According to LAK + defect scattering theory, the Va_Cu–Oᵢ pair in Cu₃Al in Pmmn, orthorhombic (Cu vacancy at the 4e site, setting with a < b) (remark: not checked against measurements) has a Tr(Δρ0)/(3c) (c → 0) of 13.0 μΩ cm per at.%.
According to RPBE + defect scattering theory, the rearranged defect that replaces one Ti with B in TiSi2 in Cmcm (remark: not checked against measurements; less reliable, as a host atom has left its site) has a Tr(Δρ0)/(3c) (c → 0) of 75.8 μΩ cm per at.%.
According to r2SCAN + defect scattering theory, the rearranged defect that replaces one Al with O in Al₃Ni in Pnma, orthorhombic (remark: not checked against measurements) has a Tr(Δρ0)/(3c) (c → 0) of 50.0 μΩ cm per at.%, a specific residual resistivity along the a axis (dilute limit) of 52.4 μΩ cm per at.%, a residual resistivity increase per at.% of defects along [010], dilute limit of 39.8 μΩ cm per at.% and a residual resistivity increase per at.% of defects along [001], dilute limit of 57.7 μΩ cm per at.%.
At the RPBE + defect scattering theory level, the Va_Al–Nᵢ pair in Al₃V in I4/mmm, tetragonal (V_Al at Wyckoff 4d, D0₂₂ (Al3Ti-type)) (remark: not checked against measurements; only the initial slope, as a whole at.% may add far less) shows a Tr(Δρ0)/(3c) (c → 0) of 145 μΩ cm per at.%.
At the LAK + defect scattering theory level, the reconfigured defect derived from O substituting for Al in LiAl in Fd3̄m, cubic (remark: not checked against measurements; may not be converged with the cell's size; a host atom left its site as it relaxed; probably only metastable against splitting into two defects) shows a specific residual resistivity (dilute limit) of 267 μΩ cm per at.%.
According to PBEsol + defect scattering theory, the Va_Nb–Oᵢ pair in NbSi₂ in P6₂22, hexagonal (remark: not checked against measurements; another form has nearly the same energy) has a Tr(Δρ0)/(3c) (c → 0) of 70.8 μΩ cm per at.%.
According to PBEsol + defect scattering theory, the Va_Al–Cᵢ pair in Al₆Re in Cmcm, orthorhombic (V_Al(8g)) (remark: not checked against measurements; only the initial slope, as a whole at.% may add far less) has a Tr(Δρ0)/(3c) (c → 0) of 83.9 μΩ cm per at.%.